DFT results

Q: What does r²SCAN give for the (10$\bar{1}$0) surface of Zn$_2$Ag$_3$Sc (No. 194) (3.9-Å-thick slab)?
A: The work function is 4.0 eV.

Q: What does v2-sregTM give for the (100) surface of AgCu2Al4 (I4mm) (4.1 Å film) (remark: doubtful: the cell's symmetry or starting geometry may have kept it from a lower structure)?
A: The work function is 4.3 eV.

Task: estimate the r²SCAN result for a (100) film of WHfSi (film thickness ~10 Å).
Answer: work function 3.4 eV

Task: estimate the r2SCAN+SOC result for the (10$\bar{1}$0) surface of InPdPtLa (No. 186) (8.0-Å-thick slab).
Answer: work function 3.4 eV

Task: estimate the MS-PBEl result for the (110) surface of GaYb (No. 221) (10.0-Å-thick slab).
Answer: work function 3.0 eV

Task: estimate the r²SCAN result for the (010) surface of Al$_5$Co$_6$Nb (No. 65) (6.1-Å-thick slab) (remark: doubtful).
Answer: work function 4.8 eV

Q: What does HSE give for the (110) surface of Ag$_4$AuBa$_5$ (No. 123) (11.3-Å-thick slab)?
A: The work function is 2.3 eV.

Task: estimate the vdW-DF2 result for a Ga-for-Hg substitution (Ga$_\text{Hg}$) in a sheet of ordered Cd$_{0.5}$Hg$_{0.5}$Te (site fraction 1/8) (remark: doubtful).
Answer: work function 4.8 eV

Q: What does r2SCAN+SOC give for the (110) surface of CuAu5Sn4 (I4) (5.9 Å film)?
A: The work function is 4.4 eV.

Task: estimate the r²SCAN result for the (100) surface of LaNiCuAl2 (P4/nmm) (4.2 Å film).
Answer: work function 2.8 eV

Task: estimate the r²SCAN result for the (11$\bar{2}$0) surface of AlZn$_3$Sc$_4$ (No. 166) (4.7-Å-thick slab).
Answer: work function 3.6 eV

Q: What does r2SCAN+rVV10+SOC give for a sheet of ordered ZrS$_{0.5}$Se$_{0.5}$Te (No. 6) (layer count 2)?
A: The work function is 4.9 eV.

Q: What does r²SCAN give for the (110) surface of NiMn$_2$Cr (No. 225) (4.0-Å-thick slab)?
A: The work function is 4.2 eV.

Q: What does HSE give for the (100) surface of Zn$_2$SrGe$_2$ (No. 129) (8.7-Å-thick slab)?
A: The work function is 3.8 eV.

Task: estimate the GGA-PBEsol result for the (100) surface of CaLa4Te5 (I4/mmm) (9.0 Å film).
Answer: work function 2.9 eV

Q: What does r2SCAN+SOC give for the (10$\bar{1}$0) surface of Al$_5$Ag (No. 164) (7.4-Å-thick slab)?
A: The work function is 4.3 eV.